We ran r2SCAN meta-GGA on LaPtGe₂ (Immm, orthorhombic) and found that its shear modulus is 61 GPa and its Young's modulus is 155 GPa.
We ran r2SCAN meta-GGA on Hf₂S (P6₃/mmc, hexagonal) and found that its shear modulus is 82 GPa and its Young's modulus is 205 GPa.